Calculated properties

Compound & Symmetry & Method & Result \\
\hline
rhombohedral Fe$_8$Hf$_3$V & R3m & PET-OMat-S (machine-learned potential) & Hill shear modulus 68.45 GPa; VRH Young's modulus 174.4 GPa; second-order elastic constant C$_{11}$ 225.6 GPa; second-order elastic constant C$_{12}$ 85.52 GPa; second-order elastic constant C$_{13}$ 74.12 GPa; second-order elastic constant C$_{33}$ 236.4 GPa \\
monoclinic CrH$_6$Na$_3$ & C2/m & DFT (PBEsol) & Hill shear modulus 17.63 GPa; VRH Young's modulus 44.99 GPa; maximum site-projected spin moment 2.825 Bohr magnetons; ν$_H$ 0.276; speed of sound (longitudinal, polycrystalline) 5.472 km s⁻¹; polycrystalline shear wave velocity 3.042 km s⁻¹ \\